First-principles data

r2SCAN run on low-density amorphous InGaZnO4 (4.75 g/cm³), Ga atom (bonded to 4 O at 1.81 to 1.92 Å), pristine, quenched model 4 (remark: such values missed their lab check; a learned potential made the glass) finished: quadrupole coupling C_Q of ⁷¹Ga = 32.2 MHz, field-gradient asymmetry η = 0.30
HSE06 on r2SCAN geometries run on amorphous In-Ga-Zn oxide (In:Ga:Zn = 1:3:6), Ga atom (bonded to 4 O; 2.64 Å from the defect) at interstitial H (charge -1; as H on metal; nearest metals Ga at 1.7 Å, Zn at 1.8 Å, Ga at 2.2 Å, Ga at 2.6 Å and In at 3.5 Å) (remark: such values missed their lab check; a learned potential made the glass; usually not the lowest form at this charge) finished: quadrupole coupling C_Q of ⁷¹Ga = 16.6 MHz
r2SCAN run on non-crystalline In–Ga–Zn oxide with [In]:[Ga]:[Zn] = 1:1:2, Ga atom (bonded to 4 O; 3.65 Å from the defect) at interstitial H (charge +1; as a hydroxyl; nearest metals Zn at 2.5 Å, Zn at 2.6 Å, Zn at 2.6 Å, Zn at 2.9 Å and Zn at 3.0 Å) (remark: such values missed their lab check; a learned potential made the glass; includes a lasting rearrangement of the glass; the sign means little, as η is near 1) finished: quadrupole coupling C_Q of ⁷¹Ga = -12.8 MHz, field-gradient asymmetry η = 0.97
r2SCAN run on non-crystalline In–Ga–Zn oxide with [In]:[Ga]:[Zn] = 1:2:1, Ga atom (bonded to 4 O; 3.66 Å from the defect) at interstitial H (charge +1; as a hydroxyl; nearest metals Ga at 2.3 Å, Zn at 2.4 Å, Ga at 2.5 Å, Zn at 2.7 Å and Ga at 2.9 Å) (remark: such values missed their lab check; a learned potential made the glass) finished: quadrupole coupling C_Q of ⁷¹Ga = 24.1 MHz, field-gradient asymmetry η = 0.62